DFT results

| compound | system | method | remark | result |
|---|---|---|---|---|
| wurtzite AlN co-doped with B (8.33% of cation sites) and Y (8.33% of cation sites) | zero pressure, one Al40B4Y4N48 SQS | PBEsol | the same calculation in r2SCAN+rVV10 missed its lab check | electromechanical coupling kt² 9.7 % |
| bare Cu(111) versus amorphous Si2N2O with 1.7 NH2, 3.4 OH and 3.4 NH per nm² | initial uptake of HfCl4 after the inhibitor (dimethylamino)trimethylsilane (100 Pa; a full layer wherever it stays), precursor at 10 Pa | transition-state theory on optB88-vdW//r²SCAN+rVV10 (no better than guessing on published processes) | r2SCAN+rVV10 missed its lab check on sticking probabilities; first steps on ideal surfaces, not a film's selectivity; one patch of a glass that a learned potential made; the limits are for a further step that takes 1 s or no time; the slab has a lower form; this approach missed its lab check on selectivity; uptake on Si2N2O may be too low | lower limit of log10 of the uptake rate on Cu(111) over that on Si2N2O (150 °C) 14.6; lower limit of log10 of the uptake rate on Cu(111) over that on Si2N2O (250 °C) 9.8; lower limit of log10 of the uptake rate on Cu(111) over that on Si2N2O (350 °C) 6.5; upper limit of log10 of the uptake rate on Cu(111) over that on Si2N2O (150 °C) 22.7; upper limit of log10 of the uptake rate on Cu(111) over that on Si2N2O (250 °C) 19.4; upper limit of log10 of the uptake rate on Cu(111) over that on Si2N2O (350 °C) 17.1 |
| freestanding HfO2 membrane with (001) faces and 6 cation layers, derived from the polar oIII polymorph (Pca2_1) | polar axis along c, 1×2 supercell (52 Å²) with 2 OH⁻ adsorbed on the positive surface and 2 H⁺ on the negative surface, 1 Ca substituting for Hf and 1 oxygen vacancy, dopants in the outermost cation layer of the negative polar surface | r²SCAN+rVV10 | not checked against measurements; sensitive to the arrangement of H | change on doping in the vacuum-level step (polarization's positive face minus polarization's negative face) 0.04 eV |
| amorphous Si3N4 with 4.3 F and 4.3 NH per nm² | surface Si atom (bonded to F and 3 N; 2.2 Å below the surface's top heavy atom) | r²SCAN ΔSCF on r²SCAN+rVV10 geometries | its lab check passed, but had no case like this; one small patch, and a learned potential made the glass; the surface is metastable, as it has a lower form | core-level Si 2p3/2 binding energy (from the vacuum level, calibrated to one measured line) 107.42 eV; core-level Si 2p3/2 binding-energy shift (relative to the substrate's own line) 0.41 eV; initial-state part of the Si 2p3/2 shift (relative to the substrate's own line) -0.02 eV; final-state (screening) part of the Si 2p3/2 shift (relative to the substrate's own line) 0.43 eV |
| (111)-oriented polar orthorhombic Hf0.5Zr0.5O2 (space group Pca2_1) between short-circuited (0001)-oriented ruthenium electrodes | cation-ordered monodomain film of 6 cation layers, hcp Ru strained to the film lattice, sharp interfaces, P relative to cubic fluorite, top interface with 1/2 excess O per terminal cation, P toward the bottom electrode | r²SCAN+rVV10 | not checked against measurements | shift of the top interface's electron barrier from the stoichiometric interface's 0.51 eV |
| C-doped GaAs (F-43m, 8.1×10²⁰ cm⁻³, 3.7% of As sites substituted) | neutral dopants arranged periodically, fixed undoped r2SCAN cell, without spin-orbit interaction | LAK on r²SCAN geometries | the same calculation in HSE06 missed its lab check | rise of the absorption edge (undoped host with as many holes in rigid bands) 0.454 eV; optical effective mass (undoped host with as many holes in rigid bands) 0.431 m_e; unscreened plasma energy (undoped host with as many holes in rigid bands) 1.61 eV |
| fluorine substituting for oxygen in amorphous indium zinc oxide with In:Zn = 5:1 | site: O, original coordination: 2 Zn (1.87, 1.91 Å) + 1 In (2.03 Å), Fermi level: CBM, reference states: ½F2 and ½O2 | DD-PBE0 | a learned potential made the glass; not checked against measurements; one site in one model | formation energy (charge +1) -1.67 eV |
| amorphous InGaZnO4 of low density (5.53 g/cm³) | Ga atom (neighbours O at 1.84, 1.85, 1.85 and 1.86 Å; nearest metal Zn at 3.11 Å; 4.58 Å from the defect) at an O vacancy (charge +1; the missing O was bonded to 2 In, 1 Ga and 1 Zn; nearest metals Ga at 1.7 Å, Zn at 2.0 Å, In at 2.5 Å, In at 2.9 Å and Ga at 3.2 Å) | LAK on r²SCAN geometries | not checked against measurements; a learned potential made the glass; the isotropic part lacks core polarization; this form is never the stable one in HSE06 | isotropic ⁶⁹Ga hyperfine coupling 100 MHz; principal ⁶⁹Ga hyperfine value (smallest in size) 95.0 MHz; principal ⁶⁹Ga hyperfine value (middle in size) 95.0 MHz; principal ⁶⁹Ga hyperfine value (largest in size) 110 MHz |
| amorphous Si46N32C26H28 (SiCN:H, [H] = 21 at.%) | one HF molecule | transition-state theory on rev-vdW-DF2 on r²SCAN+rVV10 geometries | not checked against measurements; the glass is a bond-switching model; may hold only below about 10^-1 Pa; for the intact gas, which may also react with the glass; may be too low, as a cell with no path isn't counted; uncertain by an order of magnitude or more; a real film may be far more permeable; in some cells the gas reacts beyond the saddle, or one of the path's saddles is unconfirmed, so the barrier may be too low | log10 of the permeability in mol/(m s Pa) (dilute gas, 25 °C, median over 3 cells) -23.9 |
| (100) face of Si0.5Ge0.5 with a dimer reconstruction of 2×1 periodicity and one chemisorbed hydrogen per dimer atom | recoil ejection of H from the surface, outermost H atom with 1 H-Ge bond to the surface, recoil along the outward surface normal, 1.22 nm² cell, 0 K | PBEsol on r²SCAN geometries | not checked against measurements | frozen-atom removal energy (to take neutral H far away with every atom frozen) 3.16 eV |
| gas-phase reaction GeCl2(NH2)2⁻ → GeCl(NH2)2 + Cl⁻ | - | ωB97M-V//ωB97X-D3(BJ) | not checked against measurements | dissociation energy at 0 K 1.47 eV |
| gas-phase dissociative ionization e⁻ + GeCl3(SMe) → GeCl2(SMe)⁺ + Cl + 2 e⁻ | - | r²SCAN-D4//ωB97X-D3(BJ) | not checked against measurements | thermochemical threshold energy at 0 K 11.39 eV |